Calculations on ordered Sr₀.₅Ca₀.₅Pd₂Al (space group Pmm2) ((1+1) SL) with BEEF-vdW yield a N(E) within ~0.4 eV of E_F of 0.381 states/eV per atom.

With LDA, we obtain for WV₂Re₂Al (space group Pm) ((2+2) SL) a N(E) within ~0.4 eV of E_F of 0.630 states/eV per atom.

Calculations on Th₂CuAgAs₂O₂ (space group P-4m2) with PBEsol yield a N(E) within ~0.4 eV of E_F of 0.047 states/eV per atom.

With PBEsol, we obtain for ordered CuSi₀.₅Ge₀.₅AsTe (space group R3m) ((2+2) SL) a N(E) within ~0.4 eV of E_F of 0.294 states/eV per atom.